Computed values

Within RPBE//rev-vdW-DF2, the breakup of surface-bound CH3CC into adsorbed CH3C and a C adatom on the aluminum-terminated (110) face of gamma-phase TiAl (remark: not checked against measurements) is found to have a reaction energy at infinite separation of the adsorbed species of 0.20 eV.
A recoiling N atom in Si3N4 (silicon nitride) (β-Si3N4, site on a C3 axis, CN = 3 (Si), 182-atom cell, T = 0 K, E_PKA = 14.3 eV, initial velocity ≈3° off [-1010], 50° from a PKA→neighbor bond, impact parameter b = 1.3 Å to Si at 1.1 Å along the path, one MD run) was studied in HSE06 on r2SCAN geometries (remark: not checked against measurements), where its E_stored (relaxed defect configuration) equals 6.08 eV.
Within LAK on r2SCAN geometries, an O atom (bonded to 1 In and 3 Zn; 1.83 Å from the defect) at interstitial H (charge -1; as a hydroxyl; nearest metals Zn at 2.3 Å, Zn at 2.4 Å, Zn at 2.4 Å, Zn at 2.5 Å and In at 2.8 Å) in amorphous In-Zn oxide (In:Zn = 1:5) (remark: such values missed their lab check; a learned potential made the glass; it may ionize in a larger cell; metals trap two of the electrons, and in HSE06 such forms are almost never as stable as charge +1) is found to have a ¹⁷O NMR quadrupolar coupling parameter C_Q of 1.82 MHz.
The reaction H* + H* → H2(g) (recombinative desorption) at the two atoms of one dimer (Si-H and Si-H) on H-covered Ge(001)-2×1, with its top layer of Si (cell cross-section 2.56 nm² parallel to the surface) was studied in r2SCAN+rVV10, where its ΔE_ZPE of activation equals -0.10 eV and its difference in zero-point energy between the separated products and the reactant state (products minus reactant) equals -0.15 eV.
A Ru-on-Ga substitution in wurtzite gallium(III) nitride [P6_3mc] (under the most favourable growth conditions for the dopant, Δμ_Ru = -0.79 eV and Δμ_Ga = -0.27 eV relative to the elemental phases) was studied in r2SCAN with HSE06 band edges (remark: an unsure finite-size correction; not checked against measurements), where its charge-state +3 formation energy (EF at the VB maximum) equals 1.88 eV.
An O atom (bonded to 3 In and 1 Ga; to 2 In, 1 Ga and 1 Zn without the defect; 2.55 Å from the defect) at an O vacancy holding two H (charge 0; as two H on metals; the missing O was bonded to 3 In and 1 Zn; nearest metals In at 2.0 Å, In at 2.2 Å, In at 2.3 Å, Zn at 3.1 Å and Ga at 3.6 Å) in amorphous In-Ga-Zn oxide (In:Ga:Zn = 2:1:1) was studied in r²SCAN (remark: not checked against measurements; a learned potential made the glass; with the core hole its sign may differ), where its initial-state contribution to the O 1s binding energy shift from the average over O atoms in the defect-free film equals 0.01 eV and its initial-state O 1s core-level binding energy shift relative to the same atom in the defect-free structure equals -0.37 eV.
Within r2SCAN+rVV10//rev-vdW-DF2, H2 adsorbed on Ru(0001) precovered with 2.9 tmm per nm² (1.02 nm² cell, tmm: trimethylenemethane) (remark: the same calculation in rev-vdW-DF2 missed its lab check on clean surfaces; an adsorbed state may be short-lived) is found to have an E_ads (negative if bound) of -0.43 eV.
Si(nPr)Cl3 adsorbed on bare β-Mo2N(001) (coverage 0.69 per nm², reacted: split into SiC3H7Cl2 (on Mo) and Cl (on Mo), 1 Si-Cl bond opened) was studied in rev-vdW-DF2 (remark: the same calculation in r2SCAN+rVV10 missed its lab check; the surface is metastable, as it has a lower form; other products may be lower), where its adsorption energy of the reacted state relative to the gas-phase molecule (negative if exothermic) equals -3.37 eV.
Within rev-vdW-DF2, MoO2(CH3C(O)CHC(CH2)O)(acac) adsorbed on Mo(111) (acac: acetylacetonate) is found to have a shortest molybdenum-molybdenum bond from adsorbate to surface of 2.63 Å, a nearest surface Mo distance from adsorbate C of 2.23 Å, a nearest surface Mo distance from adsorbate O of 1.88 Å, a longest intra-adsorbate C-C bond length of 1.53 Å, a maximum C-O bond length within the adsorbate of 1.42 Å and a maximum Mo-O bond length within the adsorbate of 2.34 Å.
Within r2SCAN with half a core hole, an O atom (neighbours Ga at 1.91 Å (which has 4 O), In at 2.16 Å (5 O), In at 2.18 Å (6 O), In at 2.33 Å (6 O); 2.5 Å from the defect) at an O vacancy (charge 0; the missing O was bonded to 3 In and 1 Ga; nearest metals In at 2.1 Å, In at 2.1 Å, Ga at 2.2 Å, In at 2.4 Å and In at 2.6 Å) in amorphous In-Ga-Zn oxide (In:Ga:Zn = 3:1:1) (1 eV broadening, energy scale calibrated to ZnO's measured peak) (remark: not checked against measurements; a learned potential made the glass; it may ionize in a larger cell) is found to have an O K-edge absorption cross section at the 1st of 4 peaks of 1.15 Mb, an O K-edge absorption cross section at the 2nd of 4 peaks of 0.92 Mb, an O K-edge absorption cross section at the 3rd of 4 peaks of 0.86 Mb and a photoabsorption cross-section σ at O K-edge peak 4 of 4 of 0.45 Mb.
the gas-phase reaction Sr(NMe2)2 → SrH(NMe2) + MeN=CH2 was studied in ωB97M(2)//PBE0-D3(BJ) (remark: not checked against measurements; the saddle lies below the separated products), where its enthalpy of activation, ΔH‡, at T = 298 K for one step equals 93.9 kJ/mol.
Within PBEsol, Cu(111) with one in four surface atoms substituted by Mg (remark: the added element's arrangement is assumed) is found to have a workfunction of 4.0 eV.
Slip by 1/2[1-10] on (111) in CoSi2 (cobalt disilicide) [Fm-3m] (slip between atomic layers 1.49 Å apart, 2% in-plane biaxial compression) was studied in r²SCAN (remark: not checked against measurements), where its unstable SFE with out-of-plane relaxation only equals 2251 mJ/m², its normalized displacement at the GSFE curve maximum, with atoms relaxed only normal to the fault plane equals 0.5 and its maximum restoring stress, relaxation along the plane normal only equals 18.62 GPa.
Within ωB97X-D3(BJ), gaseous Ge(OMe)⁺ (singlet, cation of: methoxogermanium) is found to have a Hirshfeld charge on Ge of 0.91 e and a total Hirshfeld charge of the OCH₃ ligand of 0.09 e.
Within transition-state theory on rev-vdW-DF2//r2SCAN+rVV10, the etch step (*Si)SiCl3 + HCl(g) → *SiH + SiCl4(g) (HCl breaking the last Si-Si back bond) on Si(111) with every top Si atom bearing a single H (simulation cell with a 1.15 nm² cross-section parallel to the surface) (remark: r2SCAN+rVV10 missed its lab check on barriers) is found to have a log10 of the reaction rate per free site (s⁻¹) from the gas at 1 Torr and 25 °C of -27.9, a log10 of the reaction rate per free site (s⁻¹) from the gas at 1 Torr and 250 °C of -14.8, a log10 of the reaction rate per free site (s⁻¹) from the gas at 1 Torr and 600 °C of -7.7, a base-10 logarithm of the forward rate constant in s⁻¹ at 25 °C, with the adsorbed state as the initial state of -21.7 and a base-10 logarithm of the forward rate constant in s⁻¹ at 250 °C, with the adsorbed state as the initial state of -7.6.
Within r²SCAN, substitutional silicon on an tungsten site in a-W2C (mean value over the sites sampled) (remark: not checked against measurements; a learned potential made the glass) is found to have a ΔE_sub, reference: bulk Si, bulk W of 0.58 eV.